DFT results

compound; symmetry; case; theory; relaxation volume change ΔV_rel on pairing [Å^3]; maximum displacement d_max of the host atoms [angstrom]; QTAIM atomic charge q(Mo) [e]; d_min(Mo-Cu) [angstrom]; displacement of Mo from the ideal lattice site [angstrom]; QTAIM atomic charge q(Cl) [e]
Cu (copper); #225; Mo-Cl complex formed by replacing two Cu atoms with one Mo and one Cl, separated by 4.92 Å in a supercell with 108 lattice sites, nominal site-to-site distance 5.05 Å, 1 host atom adjacent to both; r²SCAN; 0.3; 0.11; 0.56; 2.51; 0.02; -0.60